First-principles data

- MgO, Hg_Mg, charge -1, spin 1/2, about Oh symmetry, nucleus: Mg with 6 O at 2.08 to 2.10 Å, 5.95 Å from the atom with the most spin, mean of 12 alike: HSE06 magnesium-25 quadrupole coupling constant eQV_zz/h -0.81 MHz, Voronoi spin population of the atom 0.001 electrons
- diamond (C), Mg_C-Al_C pair, charge 0, spin 1/2, about Cs symmetry, nucleus: Mg with 9 C at 1.82 to 2.09 Å and 1 Al at 2.16 Å, part of the defect, 3.59 Å from the atom with the most spin: DD-PBE0 on HSE06 geometries magnesium-25 quadrupole coupling constant eQV_zz/h 8.68 MHz, Voronoi spin population of the atom 0.008 electrons
- 4H-CSi, P_C-Mg_Si pair, 4H polytype, charge +1, spin 1, on the quasi-cubic site of C and the quasi-cubic site of Si, about Cs symmetry, nucleus: Mg with 4 C at 2.02 to 2.44 Å and 1 P at 2.36 Å, part of the defect, 2.11 Å from the atom with the most spin: PBEsol on HSE06 geometries magnesium-25 quadrupole coupling constant eQV_zz/h -10.7 MHz, Voronoi spin population of the atom 0.076 electrons
- beta-Ga2O3 (No. 12), Mg_Ga-Cl_O pair, charge +1, spin 1/2, on the O site with 3 Ga at a mean 1.91 Å and the Ga site with 6 O at a mean 2.00 Å, about C1 symmetry, nucleus: Mg with 5 O at 1.95 to 2.17 Å and 1 Cl at 2.40 Å, part of the defect, 2.17 Å from the atom with the most spin: DD-PBE0 on HSE06 geometries (remark: the sign means little, as η is near 1) magnesium-25 quadrupole coupling constant eQV_zz/h 8.62 MHz
- cubic BN, Mg_B, charge +1, spin 1, about C3v symmetry, nucleus: Mg with 4 N at 1.82 to 1.85 Å, part of the defect, 1.85 Å from the atom with the most spin: HSE06 (remark: probably depends on the cell's size) magnesium-25 quadrupole coupling constant eQV_zz/h -14.5 MHz, EFG asymmetry parameter η 0.00, Voronoi spin population of the atom 0.043 electrons, atomic s spin population ρs (PAW sphere) -0.009 electrons, atomic p spin population ρp (PAW sphere) 0.029 electrons, d-orbital spin population in the atom's PAW sphere 0.019 electrons